Simulation summary

| Compound | System | Theory | Remark | Result |
|---|---|---|---|---|
| a 5-layer stack of WS2 in AbA BcB AbA BaB AcA stacking | sites lettered from the bottom, anions in capitals | HSE06 on r²SCAN+rVV10 geometries | not checked against measurements | zone-center VBM energy with the top-side vacuum level set to zero -5.558 eV; layer 1 character of the valence-band maximum (bottom layer = 1) 8 %; layer 2 character of the valence-band maximum (bottom layer = 1) 32 %; layer 3 character of the valence-band maximum (bottom layer = 1) 35 %; layer 4 character of the valence-band maximum (bottom layer = 1) 20 %; layer 5 character of the valence-band maximum (bottom layer = 1) 5 % |
| 5-layer stack of WSe2 in AbA CaC BcB CaC AbA stacking | sites lettered from the bottom, anions in capitals | rev-vdW-DF2 with spin-orbit coupling | not checked against measurements | valence-band maximum (VBM) at K vs. vacuum above the slab -5.085 eV; layer 1 character of the valence-band maximum (bottom layer = 1) 50 %; layer 2 character of the valence-band maximum (bottom layer = 1) 0.00 %; layer 3 character of the valence-band maximum (bottom layer = 1) 0.00 %; layer 4 character of the valence-band maximum (bottom layer = 1) 0.00 %; layer 5 character of the valence-band maximum (bottom layer = 1) 50 % |
| antiparallel bilayer of HfS2 on H-MoTe2 in AbA CbA stacking | sites lettered from the bottom, anions in capitals, strained to a common lattice | HSE06 on r²SCAN+rVV10 geometries | not checked against measurements | valence-band maximum (VBM) at K vs. vacuum above the slab -5.344 eV; layer 1 character of the valence-band maximum (bottom layer = 1) 100 %; layer 2 character of the valence-band maximum (bottom layer = 1) 0.00 %; E_C(M) − E_vac,top -5.010 eV; layer 1 contribution to the CBM (layers counted from the bottom) 1 %; layer 2 contribution to the CBM (layers counted from the bottom) 99 % |
| a 5-layer stack of BN in Ab Bc Cb Bc Cb stacking | sites lettered from the bottom, anions in capitals | r²SCAN+rVV10 | not checked against measurements | valence-band maximum (VBM) at K vs. vacuum above the slab -5.973 eV; layer 1 character of the valence-band maximum (bottom layer = 1) 100 %; layer 2 character of the valence-band maximum (bottom layer = 1) 0.00 %; layer 3 character of the valence-band maximum (bottom layer = 1) 0.00 %; layer 4 character of the valence-band maximum (bottom layer = 1) 0.00 %; layer 5 character of the valence-band maximum (bottom layer = 1) 0.00 % |
| vertical heterostructure of one WSe2 monolayer on one polar α-In2Se3-type Ga2Se3 monolayer | 2×2 on √3×√3 cells, rotated by 30°, the polar layer strained to fit, the polar layer's dipole towards WSe2, which lies on its fourfold side | optB86b-vdW | not checked against measurements | valence band edge referenced to the upper vacuum level -5.071 eV; conduction-band minimum (CBM) measured from the upper-surface vacuum level -4.009 eV |
| parallel bilayer of WSi2N4 on MoSi2N4 in AbBcBbA BcCaCcB stacking | sites lettered from the bottom, anions in capitals, strained to a common lattice | optB86b-vdW | not checked against measurements | valence band edge referenced to the upper vacuum level -5.306 eV; conduction-band minimum (CBM) measured from the upper-surface vacuum level -3.661 eV |
| monolayer NbOCl2 (NbOI2 type) | at +2% strain along the metal-oxygen chain axis with the other axis held, relaxed from a polar start | PBEsol | not checked against measurements | valence band edge referenced to the upper vacuum level -5.892 eV; conduction-band minimum (CBM) measured from the upper-surface vacuum level -4.953 eV |
| bilayer of α-In2Se3-type Ga2S3 (fourfold side down) in AbBcA BcCaB stacking | sites lettered from the bottom, anions in capitals | rev-vdW-DF2 | not checked against measurements | valence band edge referenced to the upper vacuum level -6.959 eV; conduction-band minimum (CBM) measured from the upper-surface vacuum level -6.614 eV |
| stack of MoS2, WS2 and WS2 (bottom to top) in AbA CaC BcB stacking | sites lettered from the bottom, anions in capitals, strained to a common lattice | rev-vdW-DF2 with spin-orbit coupling | not checked against measurements | zone-center VBM energy with the top-side vacuum level set to zero -5.380 eV; layer 1 character of the valence-band maximum (bottom layer = 1) 20 %; layer 2 character of the valence-band maximum (bottom layer = 1) 61 %; layer 3 character of the valence-band maximum (bottom layer = 1) 19 %; CB edge position (0.53 of the way from the zone centre to K) vs. top vacuum level -4.322 eV; layer 1 contribution to the CBM (layers counted from the bottom) 31 % |
| a bilayer of WSSe (Se-W-S from the bottom) on WSe2 in AbA CaC stacking | sites lettered from the bottom, anions in capitals, strained to a common lattice | LDA | not checked against measurements | valence band edge referenced to the upper vacuum level -5.852 eV; conduction-band minimum (CBM) measured from the upper-surface vacuum level -4.516 eV |
| 5-layer stack of MoS2 in AbA BcB CbC BaB AcA stacking | sites lettered from the bottom, anions in capitals | LDA | not checked against measurements | valence band edge referenced to the upper vacuum level -5.536 eV; conduction-band minimum (CBM) measured from the upper-surface vacuum level -4.768 eV |
| vertical heterostructure of one SnS2 monolayer on one polar α-In2Se3-type Ga2Se3 monolayer | 1×1 on 1×1 cells, the polar layer strained to fit, the polar layer's dipole towards SnS2, which lies on its fourfold side | rev-vdW-DF2 | not checked against measurements; rough, as the gap is nearly or fully closed | valence band edge referenced to the upper vacuum level -5.466 eV; conduction-band minimum (CBM) measured from the upper-surface vacuum level -5.492 eV |
| antiparallel bilayer of GaSe-type AlTe on InSe in AbbA BaaB stacking | sites lettered from the bottom, anions in capitals, strained to a common lattice | LDA | not checked against measurements | valence band edge referenced to the upper vacuum level -5.384 eV; conduction-band minimum (CBM) measured from the upper-surface vacuum level -4.289 eV |
| an antiparallel bilayer of HfSe2 in AbC AcB stacking | under a vertical pressure of 4 GPa, sites lettered from the bottom, anions in capitals | rev-vdW-DF2 | not checked against measurements | valence band edge referenced to the upper vacuum level -5.582 eV; conduction-band minimum (CBM) measured from the upper-surface vacuum level -5.159 eV |
| 3-layer stack of GaS in AbbA BccB CbbC stacking | sites lettered from the bottom, anions in capitals | rev-vdW-DF2 | not checked against measurements | valence band edge referenced to the upper vacuum level -6.006 eV; conduction-band minimum (CBM) measured from the upper-surface vacuum level -4.151 eV |
| van der Waals stack of 3 H-phase MoTe2 sheets in the order AbA, CaC, AbA | sites lettered from the bottom, anions in capitals | rev-vdW-DF2 with spin-orbit coupling | not checked against measurements | valence-band maximum (VBM) at K vs. vacuum above the slab -4.947 eV; layer 1 character of the valence-band maximum (bottom layer = 1) 49 %; layer 2 character of the valence-band maximum (bottom layer = 1) 2 %; layer 3 character of the valence-band maximum (bottom layer = 1) 49 %; CB edge position (0.60 of the way from the zone centre to K) vs. top vacuum level -4.128 eV; layer 1 contribution to the CBM (layers counted from the bottom) 22 % |